{"compound": "ScLaNaSbO6", "space_group": "Pc", "method": "r²SCAN", "field gradient Vzz (Na) [×10²¹ V/m²]": -0.68, "field gradient's asymmetry (Na)": 0.43, "quadrupole coupling size (Na) [MHz]": 1.72, "highest NQR line (Na) [MHz]": 0.885, "field gradient Vzz (La) [×10²¹ V/m²]": -11.3, "field gradient's asymmetry (La)": 0.43}
{"compound": "TiNpTlO6", "space_group": "P312", "method": "r2SCAN shifted to the HSE06 gap + SOC", "refractive index at long wavelengths": 2.24, "electronic permittivity": 5.03, "refractive index at 589 nm": 2.53, "birefringence at long wavelengths": 0.181, "birefringence at 589 nm": 0.111, "onset of direct absorption at 1 per μm [eV]": 2.10}
{"compound": "Pd2AgTe4", "space_group": "Fd-3m", "method": "r2SCAN+rVV10", "states at Fermi level with spin-orbit coupling [per eV per atom]": 0.54}
{"compound": "Li7SbAs4", "space_group": "C2/c", "method": "r²SCAN", "field gradient Vzz (Sb) [×10²¹ V/m²]": 0.82, "field gradient's asymmetry (Sb)": 0.19, "quadrupole coupling size (Sb) [MHz]": 10.8, "highest NQR line (Sb) [MHz]": 3.22}